{"compound": "Re2Be", "space_group": "P63/mmc", "method": "r2SCAN meta-GGA", "net magnetization [μ_B/atom]": 0.0}
{"compound": "NaBa4Nb3S12", "space_group": "P1", "method": "r²SCAN+rVV10", "net magnetization [μ_B/atom]": 0.0}